First-principles data

* FeON [I4/mmm], 300 K: r²SCAN phonon thermal conductivity (κph) 8.8 W/m-K, phonon thermal conductivity of the isotopically pure crystal 8.8 W/m-K, lattice thermal conductivity of a polycrystal with 100 nm grains 6.9 W/m-K, lattice thermal diffusivity 2.8 mm²/s, isochoric heat capacity per unit volume 3.10 MJ/(m³ K), heat-capacity-weighted mean anharmonic linewidth relative to frequency (%) 4.3